Crystal & Symmetry & System & Method & Remark & Isotropic ²⁷Al hyperfine coupling a [MHz] & Axial ²⁷Al hyperfine coupling b (A∥ = a + 2b) [MHz] \\
\hline
AlN & - & native N interstitial, charge +1, spin 1, about Cs symmetry, nucleus: Al with 4 N at 1.84 to 1.90 Å, 1.9 Å from the atom with the most spin & hybrid DFT (HSE06) & the isotropic part lacks core polarization & 23.4 & 4.56 \\
α-Al2O3 & R-3c & Fe on Al's site, charge +2, spin 3/2, about C3 symmetry, nucleus: Al with 6 O at 1.85 to 1.95 Å, 3.3 Å from the atom with the most spin, mean of 3 alike & r2SCAN on HSE06 geometries & the isotropic part lacks core polarization & -0.07 & 0.72 \\